Simulation summary

With r2SCAN, we obtain for ordered LaHf0.5Zr0.5P2 (P2/m) a volume per atom of 22.3 Å^3/atom.
Calculations on Ba3In2SnBi6 (P-3m1) with r²SCAN+rVV10 yield a volume per atom of 36.5 Å^3/atom.
Calculations on Ce3Ga (Pm-3m) with r2SCAN yield a volume per atom of 26.0 Å^3/atom.
With r²SCAN+rVV10, we obtain for K2CdUS4 (P2/m) a volume per atom of 25.2 Å^3/atom.
Calculations on Ta2V3Si4 (P21/c) with r2SCAN yield a volume per atom of 13.8 Å^3/atom.
Calculations on LaPd2Cu3 (Cmmm) with r2SCAN yield a volume per atom of 16.5 Å^3/atom.
With r2SCAN, we obtain for Sc8In (I4/mmm) a volume per atom of 24.4 Å^3/atom.
With r2SCAN, we obtain for Ta4Rh3Pd9 (P-6m2) a volume per atom of 15.1 Å^3/atom.